Simulation summary

| compound | space group | system | method | work function φ [eV] |
|---|---|---|---|---|
| Pt2Pd7 (11-20) | #162 | 9.5 Å film | DFT (PBEsol) | 5.20 |